Simulation summary

* tetragonal CuIMnSe in P4/nmm: r2SCAN density 5.08 g/cm³, cohesive energy 3.27 eV/atom
* Sr2Pd in P-62m: r2SCAN density 4.80 g/cm³, cohesive energy 2.96 eV/atom, states at Fermi level 0.29 per eV per atom
* hexagonal La5NiPb3 in P6_3/mcm: PBE density 7.85 g/cm³, energy above competing phases 19 meV/atom, cohesive energy 4.40 eV/atom, states at Fermi level 1.20 per eV per atom
* cubic Ba2CrNbO6 in Fm-3m: r2SCAN density 6.56 g/cm³, cohesive energy 6.16 eV/atom
* cubic Fe3Mn4O12Pb in Im-3: r2SCAN density 6.52 g/cm³, energy above competing phases 115 meV/atom, cohesive energy 4.93 eV/atom, states at Fermi level 0.29 per eV per atom
* orthorhombic Ag5Br2S4V in Amm2: r2SCAN density 5.37 g/cm³, energy above competing phases -2 meV/atom, cohesive energy 3.26 eV/atom
* SrMnO2 in P4/mmm: r2SCAN+rVV10 density 5.44 g/cm³, energy above competing phases 23 meV/atom, cohesive energy 5.30 eV/atom, states at Fermi level 0.17 per eV per atom
* orthorhombic B7PRu8 in Amm2: r2SCAN density 9.06 g/cm³, energy above competing phases 31 meV/atom, cohesive energy 6.43 eV/atom, states at Fermi level 0.31 per eV per atom
* ThP in Fm-3m: r2SCAN density 8.64 g/cm³, cohesive energy 6.40 eV/atom, states at Fermi level 0.603 per eV per atom; vs lab value: density = 8.81 g/cm³ (NaCl type, 298 K, P-deficient), cohesive energy = 1270 kJ/mol (heats of formation)
* orthorhombic FLuO2Pb in Pnma: r2SCAN+rVV10 density 8.12 g/cm³, cohesive energy 5.75 eV/atom
* monoclinic Li2(HF)2(HF2)2·H2O in C2: r2SCAN+rVV10 density 1.66 g/cm³, energy above competing phases 70 meV/atom, cohesive energy 3.63 eV/atom
* rhombohedral AgSe2Y in R-3m: r2SCAN density 6.10 g/cm³, energy above competing phases 39 meV/atom, cohesive energy 4.41 eV/atom; vs lab value: AgSe2Y (orthorhombic, AgErSe2 type, P212121): density = 5.79 g/cm³ (X-ray density)
* Ir4PbB4 in P42/n: PBE density 14.23 g/cm³, energy above competing phases 56 meV/atom, cohesive energy 6.50 eV/atom, states at Fermi level 0.35 per eV per atom
* 2H-LiNbSe2: r2SCAN+rVV10 density 5.93 g/cm³, energy above competing phases 38 meV/atom, cohesive energy 4.66 eV/atom
* monoclinic B3NaO5 in P2_1: r2SCAN+rVV10 density 2.65 g/cm³, energy above competing phases 22 meV/atom, cohesive energy 6.37 eV/atom; vs lab value: (Na2O)0.25(B2O3)0.75 (alloy, amorphous): density = 2.266 g/cm³ (annealed glass, batch composition, Archimedes in kerosene)
* orthorhombic Ca2CdSb2 in Pnma: r2SCAN+rVV10 density 4.95 g/cm³, energy above competing phases -36 meV/atom, cohesive energy 3.23 eV/atom
* hexagonal As2OsZr6 in P-62m: r2SCAN density 8.18 g/cm³, energy above competing phases 56 meV/atom, cohesive energy 6.14 eV/atom, states at Fermi level 1.15 per eV per atom
* cubic Ac2O7Pb2 in Fd-3m: r2SCAN density 9.22 g/cm³, energy above competing phases -122 meV/atom, cohesive energy 5.27 eV/atom
* rhombohedral Co3FeS4Se4 in R3: r2SCAN density 6.13 g/cm³, energy above competing phases 47 meV/atom, cohesive energy 3.76 eV/atom, states at Fermi level 0.28 per eV per atom
* LaY4N5 in R-3m: r2SCAN density 6.08 g/cm³, energy above competing phases 29 meV/atom, cohesive energy 6.28 eV/atom
* tetragonal BeTe2Ti5 in I4/mcm: r2SCAN density 6.19 g/cm³, cohesive energy 4.45 eV/atom, states at Fermi level 0.647 per eV per atom
* tetragonal MgPRb in P4/nmm: PBE density 2.85 g/cm³, energy above competing phases -125 meV/atom, cohesive energy 2.55 eV/atom
* tetragonal Co4Fe2ScTi in P4/mmm: r2SCAN density 7.11 g/cm³, cohesive energy 4.87 eV/atom, states at Fermi level 0.315 per eV per atom
* Fe3GeN in I4/mcm: r2SCAN density 7.53 g/cm³, energy above competing phases 124 meV/atom, cohesive energy 4.51 eV/atom, states at Fermi level 0.56 per eV per atom